DFT results

## free-standing (001) slab of tetragonal (P42/nmc) HfO₂ with 6 cation layers, indexed on a 3.6 × 3.6 × 5.2 Å cell, with 1 × (O replaced by 2 Cl) on each face per 25 Å² cell
r2SCAN+rVV10 results
remark: not checked against measurements; the film left that phase as it relaxed, and what it became depends on the search
d_1,2 (cation layers numbered from the higher-E_vac surface): 2.694 Å
d_2,3 (cation layers numbered from the higher-E_vac surface): 2.647 Å
d_3,4 (cation layers numbered from the higher-E_vac surface): 2.626 Å
d_4,5 (cation layers numbered from the higher-E_vac surface): 2.585 Å
d_5,6 (cation layers numbered from the higher-E_vac surface): 2.438 Å

## unsupported 4-cation-layer (101) slab cleaved from ferroelectric o-Hf₀.₅Zr₀.₅O₂ (Pca21), polar axis c, Hf and Zr in alternate planes, with 3 H2O taken up on each face and 1 × (H⁺ taken off on the positive face and H⁺ added on the negative face) per 37 Å² cell
r2SCAN+rVV10 results
remark: not checked against measurements
cation-plane spacing d(1–2), numbered inwards from the face at the positive end of the polarisation: 1.683 Å
cation-plane spacing d(2–3), numbered inwards from the face at the positive end of the polarisation: 1.880 Å
cation-plane spacing d(3–4), numbered inwards from the face at the positive end of the polarisation: 1.788 Å

## unsupported 6-cation-layer (010) slab cleaved from ferroelectric o-ZrO₂ (Pca21), polar axis c, with 2 × (O replaced by 2 F) on each face per 27 Å² cell
r2SCAN+rVV10 results
remark: not checked against measurements; it may have no barrier to the lower form; only metastable
d_1,2 (cation layers numbered from the higher-E_vac surface): 2.349 Å
d_2,3 (cation layers numbered from the higher-E_vac surface): 2.704 Å
d_3,4 (cation layers numbered from the higher-E_vac surface): 2.381 Å
d_4,5 (cation layers numbered from the higher-E_vac surface): 2.665 Å
d_5,6 (cation layers numbered from the higher-E_vac surface): 2.563 Å